Calculated properties

B3LYP-D4/C-PCM predicts that aqueous Ge(SiH3)3-OH (before any attack on the bond shown by the dash) has a Ge–O distance to the leaving group of 1.852 Å.
B3LYP-D4/C-PCM predicts that the first transition state in the aqueous cleavage of the Ge-O bond of Ge(OH)3-OH by HF with H3O⁺ (3 further explicit waters, etchant at 1 mol/L, its parts already together, associative path; at this point: Ge-F forms and 2 H transfers) has a Ge–O distance to the leaving group of 1.813 Å, an abs(ν$_{imag}$) of 172 cm^-1, an interatomic distance r(Ge-F) for the developing bond of 2.383 Å and a bond angle between the attacking and departing groups of 176 °.
B3LYP-D4/C-PCM predicts that the 1st TS for Ge-O cleavage with HF$_{2}$⁻(aq) as the etching species and the Ge(SiH$_{3}$)$_{3}$-OH cluster standing in for SiGe (3 further explicit waters, etchant at 1 mol/L, associative path; at this point: Ge-F forms and 2 H transfers) has a Ge–O distance to the leaving group of 2.068 Å, an abs(ν$_{imag}$) of 800 cm^-1, an interatomic distance r(Ge-F) for the developing bond of 2.183 Å and a bond angle between the attacking and departing groups of 177 °.